Computed values

At the LAK on r2SCAN geometries level, an O atom (bonded to 2 In, 1 Ga and 1 Zn at 1.91 to 2.24 Å) (the higher in coupling of 2 such) in a-InGaZnO (In:Ga:Zn = 3:1:1) (melt-quench model no. 1, without defects) (remark: such values missed their lab check; a learned potential made the glass) shows a ¹⁷O QCC (C_Q) of 2.75 MHz.
According to r2SCAN, an O atom (bonded to 2 In, 1 Ga and 1 Zn at 1.97 to 2.23 Å) in a-InGaZnO (In:Ga:Zn = 4:2:3) (melt-quench model no. 2, without defects) (remark: such values missed their lab check; a learned potential made the glass) has a ¹⁷O QCC (C_Q) of -3.35 MHz and an asymmetry parameter of the nuclear quadrupole interaction of 0.89.
According to r2SCAN with semicore states, an O atom (bonded to 2 Ga and 1 Zn at 1.83 to 1.96 Å) in amorphous InGaZnO₄ cooled from the melt at 270 K/ps (melt-quench model no. 3, without defects) (remark: such values missed their lab check; a learned potential made the glass) has a ¹⁷O QCC (C_Q) of 5.04 MHz.
At the r2SCAN level, an O atom (bonded to 1 In and 3 Zn at 1.92 to 2.14 Å) in a-InGaZnO (In:Ga:Zn = 3:1:2) (melt-quench model no. 3, without defects) (remark: such values missed their lab check; a learned potential made the glass) shows a ¹⁷O QCC (C_Q) of 1.87 MHz and an asymmetry parameter of the nuclear quadrupole interaction of 0.64.
At the HSE06 on r2SCAN geometries level, an O atom (of a hydroxyl; neighbours In at 2.16 Å (which has 5 O), In at 2.24 Å (6 O), In at 2.30 Å (6 O); H at 1.020 Å; 1.02 Å from the defect) at interstitial H (charge +1; as a hydroxyl; nearest metals In at 2.3 Å, In at 2.6 Å, In at 2.7 Å, In at 2.7 Å and Ga at 3.0 Å) in a-InGaZnO (In:Ga:Zn = 2:2:1) (remark: such values missed their lab check; a learned potential made the glass; includes a lasting rearrangement of the glass; the sign means little, as η is near 1) shows a ¹⁷O QCC (C_Q) of 2.83 MHz and an asymmetry parameter of the nuclear quadrupole interaction of 0.66.
According to HSE06 on r2SCAN geometries, an O atom (bonded to 3 In and 1 Ga; 2.94 Å from the defect) at an O vacancy holding two H (charge +2; as one H on metal and a hydroxyl; the missing O was bonded to 2 In, 1 Ga and 1 Zn; nearest metals In at 1.6 Å, Ga at 2.4 Å, In at 2.5 Å, Zn at 2.8 Å and In at 3.7 Å) in amorphous In-Ga-Zn oxide (In:Ga:Zn = 4:1:1) (remark: such values missed their lab check; a learned potential made the glass) has a ¹⁷O QCC (C_Q) of 3.74 MHz.
According to r2SCAN with semicore states, an O atom (bonded to 1 In and 2 Zn at 1.89 to 2.09 Å) in a-InGaZnO (In:Ga:Zn = 5:1:6) (melt-quench model no. 3, without defects) (remark: such values missed their lab check; a learned potential made the glass) has a ¹⁷O QCC (C_Q) of 4.79 MHz.
According to r2SCAN with semicore states, an O atom (bonded to 1 In and 2 Ga at 1.87 to 2.06 Å) in a-InGaO (In:Ga = 1:1) (melt-quench model no. 3, without defects) (remark: such values missed their lab check; a learned potential made the glass) has a ¹⁷O QCC (C_Q) of 3.92 MHz.
At the HSE06 on r2SCAN geometries level, an O atom (bonded to 1 Ga and 2 Zn; to 1 Ga and 3 Zn without the defect; 2.74 Å from the defect) at an O vacancy (charge 0; the missing O was bonded to 1 Ga and 2 Zn; nearest metals Ga at 1.6 Å, Zn at 1.6 Å, Zn at 2.8 Å, Zn at 3.0 Å and Zn at 3.3 Å) in amorphous In-Ga-Zn oxide (In:Ga:Zn = 2:1:1) (remark: such values missed their lab check; a learned potential made the glass) shows a ¹⁷O QCC (C_Q) of 4.62 MHz.
At the LAK on r2SCAN geometries level, an O atom (bonded to 1 In, 1 Ga and 1 Zn; 2.49 Å from the defect) at an O vacancy holding one H (charge +1; as H on metal; the missing O was bonded to 1 In, 1 Ga and 2 Zn; nearest metals Ga at 1.8 Å, Zn at 1.9 Å, In at 2.4 Å, Zn at 2.6 Å and Ga at 3.6 Å) in amorphous In-Ga-Zn oxide (In:Ga:Zn = 1:3:2) (remark: such values missed their lab check; a learned potential made the glass) shows a ¹⁷O QCC (C_Q) of 4.11 MHz.
According to r2SCAN, an O atom (bonded to 1 In, 1 Ga and 2 Zn; 2.94 Å from the defect) at an O vacancy holding one H (charge -1; as H on metal; the missing O was bonded to 1 In, 1 Ga and 1 Zn; nearest metals Ga at 1.8 Å, Zn at 2.0 Å, In at 2.5 Å, Zn at 3.0 Å and Zn at 3.3 Å) in a-InGaZnO (In:Ga:Zn = 2:1:2) (remark: such values missed their lab check; a learned potential made the glass; it may ionize in a larger cell; metals trap two of the electrons, and in HSE06 such forms are almost never as stable as charge +1; includes a lasting rearrangement of the glass; the sign means little, as η is near 1) has a ¹⁷O QCC (C_Q) of 2.13 MHz and an asymmetry parameter of the nuclear quadrupole interaction of 0.94.
At the HSE06 on r2SCAN geometries level, an O atom (bonded to 3 In at 2.08 to 2.17 Å) (the higher in coupling of 2 such) in a-InGaZnO (In:Ga:Zn = 10:1:1) (melt-quench model no. 4, without defects) (remark: such values missed their lab check; a learned potential made the glass) shows a ¹⁷O QCC (C_Q) of 5.48 MHz.